SrTaP₂O₈ (space group No. 12), +2% biaxial strain in the (001) plane by PET-OMAD-S (machine-learned potential) => lowest ω_opt(Γ) (< 0 if imaginary) 55.66 cm⁻¹
B2 MnPd (space group No. 221), +1.2% biaxial strain in the (001) plane by DFT-PBEsol (remark: not the ground state; without LO-TO splitting) => highest optical phonon frequency at Γ 215 cm⁻¹
Sn₂Ge₂S₂TeSe (space group No. 6) by rev-vdW-DF2 => calculated direct gap E_g,dir 0.926 eV
PbSi₅C₆ (space group No. 157) by PET-MAD-S 1.6 (machine-learned potential) => formation energy from the elements 0.04 eV per atom